{"formula": "bare RuAl(110)", "case": "surface Ru atom (bonded to 6 Al and 4 Ru, and to Cl of the adsorbate; 0.1 Å above the adsorbate-free surface's top heavy atom) beside intact adsorbed SiMe3Cl, coverage 1.00 per nm²", "xc": "PBEsol ΔSCF on r2SCAN+rVV10 geometries", "remark": "its lab check passed, but had no case like this; at best metastable, as a reacted form is lower", "ruthenium 3d5/2 core-electron binding energy shift (ΔCEBE) from the same level in the substrate [eV]": 0.06}